Within PBEsol+DMFT, a neutral missing Ni atom (V_Ni) (site 2 of 2) in Ni2PbPtO6 (space group No. 146) (40 atoms/cell) is found to have a maximum long-time d-shell magnetic moment in the paramagnetic phase of 1.754 μ_B and a largest instantaneous d-electron local moment of 1.843 μ_B. Within PBEsol, Ca2Mg3Au2Ga(0 1 0) surface (space group No. 8) (d_slab = 10.9 Å) is found to have a work function of 3.4 eV.